Calculated properties

1. BeHgGe2As4 in No. 40: r²SCAN formation energy -0.08 eV per atom
2. Mg-Pt-Cd compound Mg4Pt3Cd in No. 123: AM05 (remark: doubtful: it includes the strain energy of another functional's geometry) formation energy -0.61 eV per atom
3. Cr-Ru-Rh-Cd compound Cr2Ru3Rh3Cd4 in No. 47: r²SCAN (remark: doubtful: it includes the strain energy of another functional's geometry) formation energy 0.15 eV per atom
4. ScZr4TiSn4 in P4/m: PET-OMat-S (machine-learned potential) formation energy -0.48 eV per atom
5. CdPb3SSe3 in No. 44, Imm2 atomic arrangement with 50% mixed pairs: MS2 (remark: doubtful: it includes the strain energy of another functional's geometry) formation energy -0.48 eV per atom
6. CBrN in No. 160: SevenNet-0+D3(BJ) (machine-learned potential) formation energy 0.33 eV per atom [experiment: CBrN (Pmmn): formation enthalpy 33.58 kcal/mol (298 K)]
7. Ru-Pt-Ni-Al compound Ru3Pt2NiAl2 in No. 123: vdW-DF2 (remark: doubtful: it includes the strain energy of another functional's geometry) formation energy -0.12 eV per atom
8. La-Pt-Sn compound LaPtSn in No. 216: MACE-MPA-0 (machine-learned potential) formation energy -0.99 eV per atom
9. H4SnNCl3 in No. 146: DFT-LDA (remark: doubtful: it includes the strain energy of another functional's geometry) formation energy -0.92 eV per atom
10. Ga2Al10AsP7Sb4 in No. 8: GGA-PBEsol formation energy -0.30 eV per atom
11. Hf2ReS3Se3 in No. 8: HSE (remark: doubtful: it includes the strain energy of another functional's geometry) formation energy -1.07 eV per atom
12. Cu2HPO4 in P1: r²SCAN (remark: doubtful: it includes the strain energy of another functional's geometry) formation energy -1.37 eV per atom